{"compound": "Bi2HfS5", "space_group": "Cmcm", "method": "r2SCAN+rVV10 shifted to the HSE06 gap", "refractive index at 589 nm for light polarized along a": 3.81, "refractive index along the b axis at 589 nm": 3.35, "index of refraction along c at a wavelength of 589 nm": 3.91}
{"compound": "AmB4O7", "space_group": "Pmn21", "method": "r2SCAN shifted to the HSE06 gap", "refractive index at 589 nm for light polarized along a": 1.87, "refractive index along the b axis at 589 nm": 1.87, "index of refraction along c at a wavelength of 589 nm": 1.88}